{"compound": "Dy3CuSnSe7", "space_group": "P63, no. 173", "method": "DFT (r2SCAN)", "remark": "4f levels left out", "∂E_g/∂p [meV/GPa]": 26.2, "computed volumetric deformation potential of the energy gap [eV]": -1.43, "computed rate of change of the minimum vertical gap with the natural logarithm of volume [eV]": -1.44, "bulk modulus B [GPa]": 54.6}
{"compound": "Zn4MnS5", "space_group": "Cm", "method": "DFT (r2SCAN)", "∂E_g/∂p [meV/GPa]": 47.6, "computed volumetric deformation potential of the energy gap [eV]": -3.56, "computed rate of change of the minimum vertical gap with the natural logarithm of volume [eV]": -3.56, "logarithmic volume derivative of the magnetic moment": 0.12, "bulk modulus B [GPa]": 74.7}
{"compound": "2H delafossite cuprous ferrite", "method": "r²SCAN+U", "∂E_g/∂p [meV/GPa]": -2.7, "computed volumetric deformation potential of the energy gap [eV]": 0.40, "computed rate of change of the minimum vertical gap with the natural logarithm of volume [eV]": 0.38, "logarithmic volume derivative of the magnetic moment": 0.06, "bulk modulus B [GPa]": 149, "measured": "CuFeO2 (delafossite): bulk modulus = 156 GPa (powder, 3rd-order Birch-Murnaghan fit to 10 GPa, high-pressure XRD)"}
{"compound": "BiHfTaO6", "space_group": "P-31c, no. 163", "method": "DFT (r2SCAN)", "∂E_g/∂p [meV/GPa]": -26.3, "computed volumetric deformation potential of the energy gap [eV]": 3.65, "bulk modulus B [GPa]": 139}
{"compound": "RbAg2SbS4", "space_group": "P3221, no. 154", "method": "r²SCAN+rVV10", "∂E_g/∂p [meV/GPa]": 14.9, "computed volumetric deformation potential of the energy gap [eV]": -0.56, "computed rate of change of the minimum vertical gap with the natural logarithm of volume [eV]": -1.16, "bulk modulus B [GPa]": 37.4}
{"compound": "Ca4MgTe5", "space_group": "R-3m, no. 166", "method": "r²SCAN+rVV10", "∂E_g/∂p [meV/GPa]": -60.3, "computed volumetric deformation potential of the energy gap [eV]": 2.61, "computed rate of change of the minimum vertical gap with the natural logarithm of volume [eV]": 1.08, "bulk modulus B [GPa]": 43.3}
{"compound": "Sm7VO4Se8", "space_group": "Pbam, no. 55", "method": "DFT (r2SCAN)", "remark": "4f levels left out; 4f moments left out", "∂E_g/∂p [meV/GPa]": -7.6, "computed volumetric deformation potential of the energy gap [eV]": 0.58, "computed rate of change of the minimum vertical gap with the natural logarithm of volume [eV]": 0.57, "logarithmic volume derivative of the magnetic moment": 0.19, "bulk modulus B [GPa]": 77.1}
{"compound": "TlCu2O2", "space_group": "Imma, no. 74", "method": "DFT (r2SCAN)", "∂E_g/∂p [meV/GPa]": 7.8, "computed volumetric deformation potential of the energy gap [eV]": -0.47, "computed rate of change of the minimum vertical gap with the natural logarithm of volume [eV]": -1.21, "logarithmic volume derivative of the magnetic moment": -0.03, "bulk modulus B [GPa]": 59.7}
{"compound": "hafnium selenite", "space_group": "P21/c, no. 14", "method": "DFT (r2SCAN)", "∂E_g/∂p [meV/GPa]": -88.8, "computed volumetric deformation potential of the energy gap [eV]": 2.74, "computed rate of change of the minimum vertical gap with the natural logarithm of volume [eV]": 2.74, "bulk modulus B [GPa]": 30.8}
{"compound": "CsCu2ICl2", "space_group": "P21/m, no. 11", "method": "r²SCAN+rVV10", "∂E_g/∂p [meV/GPa]": 81.1, "computed volumetric deformation potential of the energy gap [eV]": -1.46, "computed rate of change of the minimum vertical gap with the natural logarithm of volume [eV]": -1.46, "bulk modulus B [GPa]": 18.0}
{"compound": "SmBi2O4Br", "space_group": "P4/mmm, no. 123", "method": "DFT (r2SCAN)", "remark": "4f levels left out", "∂E_g/∂p [meV/GPa]": -40.5, "computed volumetric deformation potential of the energy gap [eV]": 2.61, "computed rate of change of the minimum vertical gap with the natural logarithm of volume [eV]": 2.03, "bulk modulus B [GPa]": 64.5}
{"compound": "silver metavanadate", "space_group": "R-3, no. 148", "method": "DFT (r2SCAN)", "∂E_g/∂p [meV/GPa]": -17.1, "computed volumetric deformation potential of the energy gap [eV]": 2.01, "computed rate of change of the minimum vertical gap with the natural logarithm of volume [eV]": 1.50, "bulk modulus B [GPa]": 117}
{"compound": "BaSrTeS", "space_group": "R3m, no. 160", "method": "r²SCAN+rVV10", "∂E_g/∂p [meV/GPa]": -60.4, "computed volumetric deformation potential of the energy gap [eV]": 2.47, "computed rate of change of the minimum vertical gap with the natural logarithm of volume [eV]": 2.05, "bulk modulus B [GPa]": 40.9}
{"compound": "Sr5AgO6", "space_group": "C2/m, no. 12", "method": "DFT (r2SCAN)", "∂E_g/∂p [meV/GPa]": -5.2, "computed volumetric deformation potential of the energy gap [eV]": 0.46, "computed rate of change of the minimum vertical gap with the natural logarithm of volume [eV]": 0.44, "logarithmic volume derivative of the magnetic moment": 0.25, "bulk modulus B [GPa]": 89.0}
{"compound": "CaSbAsO6", "space_group": "P-31c, no. 163", "method": "DFT (r2SCAN)", "∂E_g/∂p [meV/GPa]": 47.1, "computed volumetric deformation potential of the energy gap [eV]": -5.06, "computed rate of change of the minimum vertical gap with the natural logarithm of volume [eV]": -5.31, "bulk modulus B [GPa]": 107}
{"compound": "CuNiP2O7", "space_group": "C2, no. 5", "method": "r²SCAN+U", "∂E_g/∂p [meV/GPa]": -12.1, "computed volumetric deformation potential of the energy gap [eV]": 1.49, "computed rate of change of the minimum vertical gap with the natural logarithm of volume [eV]": 1.57, "logarithmic volume derivative of the magnetic moment": 0.07, "bulk modulus B [GPa]": 123}